Computed values

Al4Sb3As (P-43m), Br replacing As, ordered alloy, chemical potentials referenced to the elemental phases by rev-vdW-DF2 with HSE06 band edges (remark: not checked against measurements) -> formation energy ΔE<sub>f</sub> with the Fermi level at the center of the bandgap 1.36 eV, equilibrium charge state for a mid-gap Fermi level 2 e
zinc-blende SZn (F-43m), point defect Ru<sub>i</sub>, chemical potentials referenced to the elemental phases by rev-vdW-DF2 with HSE06 band edges (remark: a lower state may be missing; not checked against measurements) -> formation energy ΔE<sub>f</sub> with the Fermi level at the center of the bandgap 4.03 eV, equilibrium charge state for a mid-gap Fermi level 1 e
HfO<sub>4</sub>Zr (P-1), point defect Be<sub>Zr</sub>, ordered compound, μ<sub>i</sub> set to the pure elements by rev-vdW-DF2 with HSE06 band edges (remark: not checked against measurements) -> formation energy ΔE<sub>f</sub> with the Fermi level at the center of the bandgap 5.34 eV, equilibrium charge state for a mid-gap Fermi level -2 e
ordered inverse spinel O<sub>4</sub>SnZn<sub>2</sub> (P4<sub>1</sub>22), point defect Ir<sub>Sn</sub>, chemical potentials referenced to the elemental phases by r2SCAN with HSE06 band edges (remark: not checked against measurements) -> formation energy ΔE<sub>f</sub> with the Fermi level at the center of the bandgap 3.16 eV, equilibrium charge state for a mid-gap Fermi level 1 e
Ge<sub>4</sub>S<sub>3</sub>Se (P-1), point defect Mo<sub>i</sub>, ordered compound, μ<sub>i</sub> set to the pure elements by rev-vdW-DF2 with HSE06 band edges (remark: a lower state may be missing; not checked against measurements) -> formation energy ΔE<sub>f</sub> with the Fermi level at the center of the bandgap 2.43 eV, equilibrium charge state for a mid-gap Fermi level 0.00 e
GaAlSb2 (P-4m2), interstitial B, an ordered alloy, with the pure elements as reservoirs by hybrid DFT (HSE06) (remark: a lower state may be missing; the guest may have taken a host atom's site; not checked against measurements) -> formation energy ΔE<sub>f</sub> with the Fermi level at the center of the bandgap 3.62 eV, equilibrium charge state for a mid-gap Fermi level 1 e, formation energy at the VBM for charge state +1 3.07 eV
Aurivillius-phase Bi<sub>2</sub>O<sub>9</sub>SrTa<sub>2</sub> (Cmc2<sub>1</sub>), point defect P<sub>Bi</sub>, chemical potentials referenced to the elemental phases by hybrid DFT (HSE06) (remark: not checked against measurements) -> formation energy ΔE<sub>f</sub> with the Fermi level at the center of the bandgap -3.11 eV, equilibrium charge state for a mid-gap Fermi level 2 e, formation energy at the VBM for charge state +2 -6.87 eV, formation energy at the VBM for charge state 0 -1.05 eV
MgSe<sub>4</sub>Zn<sub>3</sub> (P-43m), point defect As<sub>Mg</sub>, ordered compound, μ<sub>i</sub> set to the pure elements by rev-vdW-DF2 with HSE06 band edges (remark: not checked against measurements) -> formation energy ΔE<sub>f</sub> with the Fermi level at the center of the bandgap 3.41 eV, equilibrium charge state for a mid-gap Fermi level 1 e
Al<sub>3</sub>GaP<sub>4</sub> (P-43m), point defect Cl<sub>i</sub>, ordered compound, μ<sub>i</sub> set to the pure elements by r2SCAN with HSE06 band edges (remark: a lower state may be missing; not checked against measurements) -> formation energy ΔE<sub>f</sub> with the Fermi level at the center of the bandgap 2.19 eV, equilibrium charge state for a mid-gap Fermi level 1 e
ceria (CeO2) (Fm-3m), Cu on Ce's site, with the pure elements as reservoirs by rev-vdW-DF2 with HSE06 band edges (remark: not checked against measurements) -> formation energy ΔE<sub>f</sub> with the Fermi level at the center of the bandgap 10.93 eV, equilibrium charge state for a mid-gap Fermi level -1 e
BiSbTe<sub>3</sub> (P2/m), point defect Ba<sub>Bi</sub>, ordered compound, μ<sub>i</sub> set to the pure elements by hybrid DFT (HSE06) (remark: an unsure finite-size correction; not checked against measurements) -> formation energy ΔE<sub>f</sub> with the Fermi level at the center of the bandgap -2.75 eV, equilibrium charge state for a mid-gap Fermi level -1 e, formation energy at the VBM for charge state -1 -2.43 eV
MgSe<sub>8</sub>Zn<sub>7</sub> (F-43m), point defect P<sub>i</sub>, ordered compound, μ<sub>i</sub> set to the pure elements by rev-vdW-DF2 with HSE06 band edges (remark: a lower state may be missing; not checked against measurements) -> formation energy ΔE<sub>f</sub> with the Fermi level at the center of the bandgap 3.07 eV, equilibrium charge state for a mid-gap Fermi level 1 e